First-principles data

Crystal	Symmetry	Case	Theory	Remark	Result
BaCoTe2O8	C2/m	(100) surface, 12.7 Å film	HSE	-	surface energy σ 0.7 J/m²
cubic AsCs2F6Rb	Fm-3m, cubic	Pb on the As site, 1 out of 4	AM05	doubtful: the moment doesn't fit the electron count, so bands are partly filled on this k-mesh	total magnetization of the cell 0.751 μ_B; largest atomic spin magnetic moment 0.221 μ_B
intermetallic TiFe2Rh	-	thin film exposing the (110) face, ≈8 Å thick, Fe → Mn substitution at the outermost Fe sites	BLYP	doubtful	E_vac − E_F 4.2 eV
ClH2La	-	neutral H vacancy defect (6-fold site) in a sheet, supercell of 72 atoms	WC	-	total magnetization of the cell 1 μ_B; largest atomic spin magnetic moment 0.228 μ_B
zinc-blende beryllium polonide	-	neutral Be vacancy defect, supercell of 32 atoms	r²SCAN	-	mean outward relaxation of the nearest neighbours around the defect -0.085 angstrom; largest atomic shift in the host crystal 0.085 angstrom
SnGe	P63/mmc	-	GGA-PBEsol	-	DOS near E_F (about ±0.4 eV) 0.081 states/eV per atom
tetragonal intermetallic Y2TiPt3Al4	P-4m2, tetragonal	-	TASK	-	DOS near E_F (about ±0.4 eV) 0.588 states/eV per atom
tetragonal scandium indium nitride (ScInN2)	P-4m2, tetragonal	-	r²SCAN	-	unit cell dimension a 3.507 angstrom; lattice parameter c 4.869 angstrom
tetragonal strontium silver arsenide (SrAg6As2)	P4/mmm, tetragonal	In on the Ag site (site 1 of 3), 1 out of 24	GGA-PBEsol	-	DOS near E_F (about ±0.4 eV) 0.331 states/eV per atom
orthorhombic CaCoOS	Cmc21, orthorhombic	neutral Co self-interstitial, relative to the pure elements, supercell of 32 atoms	HSE	-	formation energy E_f 2.2 eV
monoclinic intermetallic Sr5Ca2	C2/m, monoclinic	neutral Ca vacancy defect, supercell of 28 atoms	r²SCAN	-	DOS near E_F (about ±0.4 eV) 1.209 states/eV per atom
monoclinic tantalum niobium molybdenum carbide (TaNbMo2C4)	Cm, monoclinic	-	RPA@r²SCAN	-	alloy formation enthalpy from the Fmm2 parent compounds Ta3NbC4 and NbMo3C4 -0.682 meV atom⁻¹